Calculated properties

crystal	space group	system	theory	remark	result
HfZrO4	Pc, No. 7	yttrium dopant on a zirconium site complexed with an oxygen vacancy (Y_Zr–V_O), an ordered alloy	PBE0	-	transition level above valence band (+2/+1) 0.80 eV; transition level above valence band (+1/0) 4.26 eV; transition level above valence band (0/-1) 4.79 eV; transition level above valence band (-1/-3) 5.68 eV
Hf2ON2	I4/mmm, No. 139	nitrogen-on-oxygen antisite defect (N_O)	DD-RSH-CAM	-	transition level above valence band (0/-1) 1.66 eV; transition level below conduction band (0/-1) 2.20 eV
Si	-	substitutional bismuth dopant complexed with nitrogen at an interstitial site (Bi_Si–N_i)	HSE06	-	transition level above valence band (+2/+1) 0.16 eV; transition level below conduction band (+2/+1) 0.98 eV; transition level above valence band (+1/0) 0.35 eV; transition level below conduction band (+1/0) 0.80 eV
MgHgCd2S4	I-42m, No. 121	lithium dopant on a cadmium site (Li_Cd)	HSE06	-	transition level above valence band (+1/-1) 0.52 eV; transition level below conduction band (+1/-1) 1.69 eV
hexagonal La2O3	P-3m1, No. 164	hafnium dopant on a lanthanum site complexed with a nitrogen dopant on an oxygen site (Hf_La–N_O)	r2SCAN	the host may rearrange around Hf_La–N_O(+6); Hf_La–N_O(+6) may not be converged; Hf_La–N_O(+5) may not be converged	transition level above valence band (+6/+5) 0.30 eV
monoclinic HfO2	-	aluminum dopant on a hafnium site complexed with lithium at an interstitial site (Al_Hf–Li_i)	PBE0	-	transition level above valence band (+1/0) 1.01 eV
Rb5LiO2Te	P4/mmm, No. 123	nickel dopant on a lithium site (Ni_Li)	r2SCAN+rVV10 with HSE06 band edges	further charges may be stable; Its formation energy is below zero at every Fermi level, so either the crystal takes up this defect in bulk, or a competing phase that would limit it isn't listed	transition level above valence band (+1/0) 1.35 eV; transition level below conduction band (+1/0) 0.60 eV
K2NiF4-type Ca2SiO4	-	nitrogen dopant on an oxygen site (N_O), site 4c at 0 0.5 0	r2SCAN with HSE06 band edges	-	transition level above valence band (+1/0) 1.17 eV; transition level below conduction band (+1/0) 4.95 eV; transition level above valence band (0/-1) 2.29 eV; transition level below conduction band (0/-1) 3.84 eV
cinnabar (HgS)	P3221	La on Hg's site	r2SCAN+rVV10 with HSE06 band edges	-	transition level above valence band (+1/-1) 2.02 eV; transition level below conduction band (+1/-1) 0.19 eV
GaN	-	chromium dopant on a gallium site (Cr_Ga)	r2SCAN with HSE06 band edges	-	transition level above valence band (+3/+2) 0.03 eV; transition level below conduction band (+3/+2) 3.16 eV; transition level above valence band (+2/+1) 0.29 eV; transition level below conduction band (+2/+1) 2.91 eV; transition level above valence band (+1/0) 2.37 eV; transition level below conduction band (+1/0) 0.83 eV
Ba2BiSbO6	R-3	La on Ba's site	HSE06	-	transition level above valence band (+1/-1) 2.58 eV; transition level below conduction band (+1/-1) 0.28 eV
La2MgGeO6	R-3, No. 148	oxygen vacancy (V_O)	HSE06	-	transition level above valence band (+2/0) 3.35 eV; transition level below conduction band (+2/0) 2.64 eV
alpha-quartz SiO2	P3221	C on O's site next to Ga on Si's site	PBE0	C_O–Ga_Si(-3) may not be converged; C_O–Ga_Si can rearrange into a lower defect	transition level above valence band (-2/-3) 6.79 eV
Ga2SiS	I-42d, No. 122	sulfur vacancy (V_S)	r2SCAN with HSE06 band edges	further charges may be stable	transition level above valence band (+2/0) 0.58 eV; transition level below conduction band (+2/0) 1.54 eV; transition level above valence band (0/-2) 1.27 eV; transition level below conduction band (0/-2) 0.85 eV
Zn2SnO4	P4122	Ho on Zn's site, site 4c at 0.25 0.25 0.38	r2SCAN with HSE06 band edges	4f levels left out	transition level above valence band (+1/0) 3.23 eV; transition level below conduction band (+1/0) 0.03 eV
In2AlN3	Cmc2_1, No. 36	tin dopant on an indium site (Sn_In)	HSE06	-	transition level above valence band (+1/0) 2.04 eV; transition level below conduction band (+1/0) 0.02 eV